Formula, Symmetry, Functional, Remark, Formation energy [eV per atom]
ZrSn2Se5Te, Cm, vdW-DF-cx, -, -0.64
RhCu2Ag2, C2/m, OFR2, -, 0.17
Zn2Hf, P6/mmm, r2SCAN, -, -0.27
MgSnBi2, I-42d, HSE06, doubtful: it includes the strain energy of another functional's geometry, -0.06
PdAuAgIn, P42/mmc, r2SCAN, -, -0.29
ordered Sn0.2Ge0.7Si0.1, Cm, PBEsol, -, 0.04
ZnTi6Si, P-6m2, r²SCAN+SOC, -, -0.32
Pd2SrBaAs2, P-3m1, r²SCAN+SOC, -, -1.08
In5AgCa, P4/mmm, PET-OMat-S (machine-learned potential), -, -0.21
Ba3NiO4, R-3c, PBEsol, -, -2.19
TaSnTiSe6, P3m1, vdW-DF3-opt2, -, -0.74
Zn2NiSi, I-4m2, PET-OMat-S (machine-learned potential), -, -0.05
Sn3S4Te2, P3m1, HSE06, doubtful: it includes the strain energy of another functional's geometry, -0.24
Ga4AlBN6, R3, mBEEF, -, -0.75
SbAu3, Pmmn, r²SCAN-L, doubtful: it includes the strain energy of another functional's geometry, 0.12
TaHfTiGe6, P2, HSE06, -, -0.40
AgIn2AsS2, I-4m2, SOGGA11, -, -0.26
Nb5HfC3N3, P3m1, PBEsol, -, -0.97
ordered Ge2.5Si1.5C, R3m, LDA, doubtful: it includes the strain energy of another functional's geometry, 0.46
GaPt4Si, P4/mmm, MACE-MPA-0 (machine-learned potential), -, -0.63
ZrBa2S2Se2, I4/mmm, PET-OMat-S (machine-learned potential), -, -1.88
Hf2Te2Se5S3, P1, rVV10, -, -0.71
Zn3Be2Se3TeS, Cm, PET-OMat-S (machine-learned potential), -, -0.69
GeBiO2I, I4mm, MACE-MPA-0 (machine-learned potential), -, -1.12
Zr2TaRu6Zn3, Cmmm, rev-vdW-DF2, doubtful: it includes the strain energy of another functional's geometry, -0.30
B3AlAsSb3, P3m1, mBEEF, -, 0.30
Nb5TiN6, P-62m, r2SCAN, -, -1.40
GeSbSe3, R3m, rVV10, -, -0.20
AlPtTiLi, F-43m, MS-B86bl, -, -0.89
Ir4Pt2NiRhAl4, I4mm, HSE06, -, -0.69
Zn3Be2S4Se, I-4m2, r2SCAN, -, -1.01
HfBaP2O8, P-3m1, PBEsol, -, -2.98